First-principles data

Compound & Symmetry & Case & Theory & Result \\
\hline
orthorhombic Rb$_3$TaS$_2$Se$_2$ & Fmm2, orthorhombic & - & DFT-HSE06 & unit-cell parameter a 10.45 angstrom; length of lattice vector b 12.76 angstrom; c 8.526 angstrom \\
tetragonal TaVPd$_6$ & P4/mmm, tetragonal & Mo$_{\mathrm{V}}$ defect, 1 in 4 & DFT-PBEsol & unit-cell parameter a 5.508 angstrom; c 3.880 angstrom; average bond length at the dopant site (12 nearest neighbors) 2.758 angstrom; relative variation of the volume per atom 0.504 % \\